Computed values

Ga2VO4(PO4) [C2] / r²SCAN+U / energy of formation: -2.31 eV per atom
LaMo2Re2Si2 [Cmmm] / r2SCAN / energy of formation: -0.37 eV per atom
NbFe4Al5 [C2/m] / PBEsol / energy of formation: -0.35 eV per atom
GaAlTe2 [P-6m2] / r²SCAN+D4 / energy of formation: -0.43 eV per atom
NaCuZnS2 [P3m1] / HSEsol / energy of formation: -0.87 eV per atom
V3RuOs2Be2 [C2] / PBE / energy of formation: -0.30 eV per atom
NaLi2AlF6 [P42/n] / PBE0 / energy of formation: -3.33 eV per atom
Na3AlP2 [Ibam] / r²SCAN+rVV10 / energy of formation: -0.64 eV per atom
Mg2ZnP2 [P3m1] / LAK / energy of formation: -0.60 eV per atom
Li7MgN3 [R-3m] / r2SCAN / energy of formation: -0.52 eV per atom
BaSn2P2 [P63/mmc], nonmagnetic calculation / r2SCAN / energy of formation: -0.57 eV per atom
BaSF [C2/m] / r2SCAN / energy of formation: -2.94 eV per atom